Formula & Method & ΔE$_{v}$ (film relative to the substrate) [eV] & ΔE$_{c}$ (film relative to the substrate) [eV] \\
\hline
tetragonal MgGeAs$_{2}$ (100) with an orthorhombic K$_{2}$S$_{3}$ (110) overlayer & r2SCAN+rVV10 with HSE06 band edges & -0.800 & 0.0541 \\
I4/mcm AgAuF4(101) on I-42d CuInS2(101), fit 2 & r2SCAN+rVV10 with HSE06 band edges & -1.05 & 0.0586 \\